Q: What does PBEsol give for P_O in a sheet of SnO₂ (4.17% P doping) (remark: doubtful)?
A: The E_vac − E_CBM is 6.90 eV.